DFT (PBEsol) predicts that Mn2Sb3 in R-3c (remark: without LO-TO splitting) has an ω_max(Γ) of 276 cm-1.